Calculated properties

Task: estimate the ωB97X-D3(BJ) result for the product-side complex on the gas-phase ligand-exchange pathway from WBr₅ + GeH₄ to WHBr₄ + GeH₃Br (spin multiplicity 2).
Answer: distance between the W and Br atoms whose bond is broken in the reaction 2.78 angstrom, Mayer bond order of the W–Br bond broken in the reaction 0.41, distance between the Ge and H atoms whose bond is broken in the reaction 2.59 angstrom, Mayer bond order of the Ge–H bond broken in the reaction 0.03, W–H separation for the bond created by the reaction 1.68 angstrom and tungsten-hydrogen bond order from Mayer analysis for the bond that the reaction forms 0.87

Task: estimate the HSE06 on r2SCAN geometries result for an O atom (bonded to 1 In, 2 Ga and 1 Zn; 2.58 Å from the defect) at an O vacancy holding one H (charge +1; as H on metal; the missing O was bonded to 1 In, 2 Ga and 1 Zn; nearest metals Ga at 1.8 Å, Zn at 2.1 Å, Ga at 2.3 Å, In at 2.4 Å and Ga at 3.5 Å) in amorphous In-Ga-Zn oxide (In:Ga:Zn = 1:4:1) (remark: such values missed their lab check; a learned potential made the glass).
Answer: C_Q(¹⁷O) -2.88 MHz